Computed values

| Compound | Symmetry | Theory | Result |
|---|---|---|---|
| MnRb₂F₄ | #139 | r2SCAN0 | largest spin moment on one atom 4.665 μB |
| Al₄Se₃S | #156 | HSE06@PBE | calculated smallest direct gap 3.027 eV |
| Mg₂CdHf | #123 | HSE12+SOC | volume 21.0 Å³/atom |
| Ru2CoAgAl6 | Amm2 | DFT (r2SCAN) | density of states within about 0.2 eV of the Fermi level 0.354 states/eV per atom |